Computed values

We ran r2SCAN on PdSi₉ [No. 164] and found that its density is 3.05 g/cm³, its energy above competing phases is 27 meV/atom, its cohesive energy is 4.69 eV/atom and its states at Fermi level is 0.08 per eV per atom. When Sn₃BN₃ [No. 176] is calculated with r2SCAN, the static permittivity that screens a point charge is 24.7. We ran r2SCAN+U on Ce₃P₄O₁₆ [No. 1] and found that its calculated least direct gap is 1.38 eV. When Ca₄Li₂SiTe₃ [No. 59] is calculated with r2SCAN, the density is 3.54 g/cm³, the energy above competing phases is 85 meV/atom and the cohesive energy is 3.53 eV/atom. When Hf₃ScMnN₅ [No. 8] is calculated with r2SCAN, the density is 10.27 g/cm³, the cohesive energy is 6.79 eV/atom and the states at Fermi level is 0.203 per eV per atom. We ran r2SCAN on Al₃NbZrSc [No. 160] and found that its formation energy is -0.45 eV per atom. We ran HSE06 on In3P6N13 [R3m] and found that its calculated least direct gap is 3.95 eV and its calculated band gap with spin-orbit coupling is 3.87 eV. We ran r2SCAN on the (001) facet of ZnMn₃B₄ [No. 47] and found that its work function is 4.33 eV. We ran r2SCAN on MnGd₁₆Si₇O₄₀ [No. 1] and found that its Young's modulus is 146 GPa. When the (21-1) facet of ZnCdCuTe₃ [No. 8] is calculated with r2SCAN+rVV10, the surface energy is 0.49 J/m². When SnZnP₂ [No. 112] is calculated with HSE06, the calculated least direct gap is 1.44 eV and the calculated band gap with spin-orbit coupling is 1.28 eV. As measured, SnZnP2 (I-42d) has a band gap of 1.66 eV. As measured, SnZnP2 (chalcopyrite, I-42d) has a band gap of 1.66 eV (at Γ). We ran PBEsol on VTi₃LaN₅ [No. 59] and found that its formation energy is -1.64 eV per atom.